DFT results

When YSc2Mg6 (space group P6/mmm) is calculated with r²SCAN, the unscreened intraband plasma energy is 4.28 eV, the minimum unscreened plasma energy over polarizations is 3.72 eV, the lowest bulk plasmon energy is 11.83 eV, the plasmonic figure of merit −ε′/ε″ at 633 nm is 0.79, the absorptance averaged over the solar spectrum in the opaque limit is 34 % and the VLT (10 nm film) is 37 %.

We ran r²SCAN on Zr2MoRu5B2 (space group P4/mbm, #127) and found that its unscreened intraband plasma energy is 2.55 eV, its minimum unscreened plasma energy over polarizations is 2.25 eV, its lowest bulk plasmon energy is 22.32 eV, its absorptance averaged over the solar spectrum in the opaque limit is 43 %, its VLT (10 nm film) is 12 % and its width of the hyperbolic region is 0.00 eV.

When NbNi9Ga2 (space group P4/mmm, #123) is calculated with r²SCAN, the unscreened intraband plasma energy is 2.51 eV, the minimum unscreened plasma energy over polarizations is 2.24 eV, the lowest bulk plasmon energy is 17.29 eV, the plasmonic figure of merit −ε′/ε″ at 633 nm is 0.33, the absorptance averaged over the solar spectrum in the opaque limit is 35 % and the VLT (10 nm film) is 17 %.

We ran r²SCAN on HoNi2Ge2 (space group I4/mmm) and found that its unscreened intraband plasma energy is 5.00 eV, its minimum unscreened plasma energy over polarizations is 4.49 eV, its plasmonic figure of merit −ε′/ε″ at 633 nm is 0.05, its absorptance averaged over the solar spectrum in the opaque limit is 44 %, its VLT (10 nm film) is 40 % and its avg. Im ε_inter for λ from 800 to 2500 nm is 24.

We ran r²SCAN on Rh6IrCu (space group C2/m) and found that its unscreened intraband plasma energy is 4.57 eV, its minimum unscreened plasma energy over polarizations is 4.47 eV, its lowest bulk plasmon energy is 8.89 eV, its plasmonic figure of merit −ε′/ε″ at 633 nm is 1.1, its absorptance averaged over the solar spectrum in the opaque limit is 18 % and its VLT (10 nm film) is 10 %.

We ran r²SCAN on Y3ThP4 (space group Cmmm, #65) and found that its unscreened intraband plasma energy is 3.85 eV, its minimum unscreened plasma energy over polarizations is 3.77 eV, its lowest bulk plasmon energy is 1.13 eV, its interband absorption onset energy is 0.41 eV, its spectral width of the transmission window above the plasmon is 0.37 eV and its absorptance averaged over the solar spectrum in the opaque limit is 63 %.

We ran r²SCAN on Rh6Be5As (space group Cmmm, #65) and found that its unscreened intraband plasma energy is 6.44 eV, its minimum unscreened plasma energy over polarizations is 6.18 eV, its lowest bulk plasmon energy is 22.90 eV, its absorptance averaged over the solar spectrum in the opaque limit is 41 %, its VLT (10 nm film) is 30 % and its width of the hyperbolic region is 0.00 eV.

When divanadium hydride (V2H) (space group C2/m, #12) is calculated with r²SCAN, the unscreened intraband plasma energy is 5.66 eV, the minimum unscreened plasma energy over polarizations is 4.91 eV, the lowest bulk plasmon energy is 21.50 eV, the absorptance averaged over the solar spectrum in the opaque limit is 40 %, the VLT (10 nm film) is 17 % and the width of the hyperbolic region is 0.00 eV.

We ran r²SCAN on ordered CaIn0.5Ga3.5 (space group P-4m2, #115) and found that its unscreened intraband plasma energy is 4.43 eV, its minimum unscreened plasma energy over polarizations is 2.52 eV, its lowest bulk plasmon energy is 12.98 eV, its absorptance averaged over the solar spectrum in the opaque limit is 37 %, its VLT (10 nm film) is 14 % and its width of the hyperbolic region is 0.22 eV.

We ran r²SCAN on Er2Ni2Pb (space group Cmmm, #65) and found that its unscreened intraband plasma energy is 4.77 eV, its minimum unscreened plasma energy over polarizations is 2.70 eV, its lowest bulk plasmon energy is 13.96 eV, its plasmonic figure of merit −ε′/ε″ at 633 nm is 0.14, its absorptance averaged over the solar spectrum in the opaque limit is 41 % and its VLT (10 nm film) is 30 %.

When YNi2Cu10 (space group Fmmm, #69) is calculated with r²SCAN, the unscreened intraband plasma energy is 4.57 eV, the minimum unscreened plasma energy over polarizations is 4.12 eV, the plasmonic figure of merit −ε′/ε″ at 633 nm is 0.46, the absorptance averaged over the solar spectrum in the opaque limit is 31 %, the VLT (10 nm film) is 25 % and the width of the hyperbolic region is 0.00 eV.

When Ba4Au3Al (space group Pmm2) is calculated with r²SCAN, the unscreened intraband plasma energy is 2.81 eV, the minimum unscreened plasma energy over polarizations is 1.62 eV, the lowest bulk plasmon energy is 7.45 eV, the plasmonic figure of merit −ε′/ε″ at 633 nm is 0.58, the absorptance averaged over the solar spectrum in the opaque limit is 45 % and the VLT (10 nm film) is 52 %.

When Ti2Pt9Au (space group P4/mmm, #123) is calculated with r²SCAN, the unscreened intraband plasma energy is 4.25 eV, the minimum unscreened plasma energy over polarizations is 2.96 eV, the plasmonic figure of merit −ε′/ε″ at 633 nm is 0.02, the absorptance averaged over the solar spectrum in the opaque limit is 35 %, the VLT (10 nm film) is 10 % and the width of the hyperbolic region is 0.00 eV.

We ran r²SCAN on RuAgZn2 (space group P4/mmm) and found that its unscreened intraband plasma energy is 4.67 eV, its minimum unscreened plasma energy over polarizations is 3.98 eV, its lowest bulk plasmon energy is 13.15 eV, its absorptance averaged over the solar spectrum in the opaque limit is 48 %, its VLT (10 nm film) is 32 % and its width of the hyperbolic region is 0.00 eV.

When LaGa6 (space group P4/nbm, #125) is calculated with r²SCAN, the unscreened intraband plasma energy is 3.99 eV, the minimum unscreened plasma energy over polarizations is 2.70 eV, the lowest bulk plasmon energy is 13.83 eV, the plasmonic figure of merit −ε′/ε″ at 633 nm is 0.10, the absorptance averaged over the solar spectrum in the opaque limit is 36 % and the VLT (10 nm film) is 15 %.

We ran r²SCAN on MgZr2Al2 (space group P4/mbm) and found that its unscreened intraband plasma energy is 2.02 eV, its minimum unscreened plasma energy over polarizations is 1.94 eV, its lowest bulk plasmon energy is 15.06 eV, its plasmonic figure of merit −ε′/ε″ at 633 nm is 0.12, its absorptance averaged over the solar spectrum in the opaque limit is 44 % and its VLT (10 nm film) is 26 %.